Simulation summary

With HSE06 on r2SCAN+rVV10 geometries, we obtain for tetragonal (P42/nmc) HfO2 with Gd on 3.12% of the cation sites, Sc on 3.12% of the cation sites and compensating vacancies on 1.56% of the O sites (stress-free, one quasi-random Hf30GdScO63 cell) (remark: not checked against measurements; the tetragonal cell is distorted, and is tetragonal only on average; 4f levels left out) a calculated band gap E_g (counting any defect levels) of 5.91 eV. Calculations on Y/F co-substituted anatase TiO₂ with 1 Y on the Ti sublattice and 1 F on the O sublattice per 8 f.u. (lowest in energy of the arrangements tried, relaxed to σ_ij = 0, Cm space group) with HSE06 on r2SCAN+rVV10 geometries (remark: not checked against measurements; functionals give different space groups) yield a calculated band gap E_g of 3.65 eV. With LDA, we obtain for m-phase ZrO₂ (P21/c) containing yttrium at 3.12% and tantalum at 3.12% of all cations (0 GPa, Zr₃₀YTaO₆₄ quasirandom supercell, single configuration) (remark: not checked against measurements) a calculated band gap E_g (counting any defect levels) of 3.53 eV. With HSE06 on r2SCAN+rVV10 geometries, we obtain for layered hexagonal ZnO co-doped with 16.7 cat% Li and 16.7 cat% B, held flat (0 GPa, Zn₃₂Li₈B₈O₄₈ quasirandom supercell, single configuration) (remark: this method missed its lab check) a calculated band gap E_g (counting any defect levels) of 2.83 eV.